Calculations on SrH₂PbO₂Cl₂ (Cm, no. 8) with PBEsol yield an electron band mass of 0.74 mₑ.